DFT results

crystal; symmetry; system; functional; calculated band gap [eV]
Y4SnC2Bi; P-6m2; (11-20) surface, 5.4 Å film; HSE06; 0.00